First-principles data

a-InGaZnO<sub>4</sub> obtained at a quenching rate of 270 K ps⁻¹, Ga atom (bonded to 5 O; 3.64 Å from the defect) at an O vacancy holding two H (charge +2; as one H on metal and a hydroxyl; the missing O was bonded to 2 Ga and 1 Zn; nearest metals Ga at 1.8 Å, Zn at 1.9 Å, Ga at 2.4 Å, In at 2.8 Å and Zn at 3.6 Å) / HSE06 on r²SCAN geometries (remark: such values missed their lab check; a learned potential made the glass; includes a lasting rearrangement of the glass; the sign means little, as η is near 1) / ⁷¹Ga quadrupole coupling constant (C_Q) -21.0 MHz